compound & system & functional & remark & core-level Ga 2p3/2 binding energy (from the vacuum level of the adsorbate-free surface, calibrated to one measured line) [eV] \\
\hline
clean β-Ga$_{2}$O$_{3}$(010) surface & surface Ga atom (bonded to 3 O, and to N of the adsorbate; 0.2 Å below the adsorbate-free surface's top heavy atom; one of 2 alike) beside the adsorbed product of the step Hf(NMe2)4 → Hf(NMe2)3* + NMe2*, coverage 0.73 per nm² & HSE06 ΔSCF on r²SCAN+rVV10 geometries & its lab check passed, but had no case like this; the surface is metastable, as it has a lower form; its calibration, in a metal, may not carry over; the product may have lower forms & 1123.31 \\